Simulation summary

With r²SCAN+rVV10, we obtain for a-In–Si–O (36.2 at.% In, 3.1 at.% Si and 60.6 at.% O) (remark: a learned potential made the glass) an electronic dielectric constant of 4.32 and a static dielectric constant of 14.6. With r²SCAN+rVV10, we obtain for a-Bi–Pb–O (28.3 at.% Bi, 14.6 at.% Pb and 57.1 at.% O) (remark: a learned potential made the glass; the cells have voids) an electronic dielectric constant of 5.10 and a static dielectric constant of 24.3. With r²SCAN+rVV10, we obtain for a-Ti–Si–O (24 at.% Ti, 9.3 at.% Si and 66.7 at.% O) (remark: a learned potential made the glass) an electronic dielectric constant of 4.25 and a static dielectric constant of 17.4. With r²SCAN+rVV10, we obtain for a-In–Ga–Zn–O (20.2 at.% In, 11.8 at.% Ga, 10.1 at.% Zn and 58 at.% O) (remark: a learned potential made the glass) an electronic dielectric constant of 4.20 and a static dielectric constant of 15.6. Calculations on amorphous La73Y18Ba9 oxide with r²SCAN+rVV10 (remark: a learned potential made the glass) yield an electronic dielectric constant of 4.15 and a static dielectric constant of 26.1. Calculations on amorphous Ge30S49Te21 with r²SCAN+rVV10 (remark: a learned potential made the glass) yield an electronic dielectric constant of 6.38 and a static dielectric constant of 9.34. Calculations on amorphous Si47Te53 with r²SCAN+rVV10 (remark: a learned potential made the glass) yield an electronic dielectric constant of 9.55 and a static dielectric constant of 12.3. Calculations on a-La–Al–Hf–O (17.9 at.% La, 10.7 at.% Al, 9.5 at.% Hf and 61.9 at.% O) with r²SCAN+rVV10 (remark: a learned potential made the glass) yield an electronic dielectric constant of 3.84 and a static dielectric constant of 19.4. Calculations on a-Al–La–Ta–O (23.4 at.% Al, 13.3 at.% La, 2.3 at.% Ta and 60.9 at.% O) with r²SCAN+rVV10 (remark: a learned potential made the glass) yield an electronic dielectric constant of 3.41 and a static dielectric constant of 14.7. Calculations on a-Hf–La–Si–Ti–O (12.5 at.% Hf, 9.1 at.% La, 9.1 at.% Si, 4.2 at.% Ti and 65.2 at.% O) with r²SCAN+rVV10 (remark: a learned potential made the glass) yield an electronic dielectric constant of 3.79 and a static dielectric constant of 17.4. Calculations on a-Si–B–O–N (35.6 at.% Si, 6.8 at.% B, 9.8 at.% O and 47.8 at.% N) with r²SCAN+rVV10 (remark: a learned potential made the glass) yield an electronic dielectric constant of 3.80 and a static dielectric constant of 7.61. With r²SCAN+rVV10, we obtain for amorphous La29Hf26Al24Zr21 oxynitride with 6% N (remark: a learned potential made the glass) an electronic dielectric constant of 4.16 and a static dielectric constant of 20.0.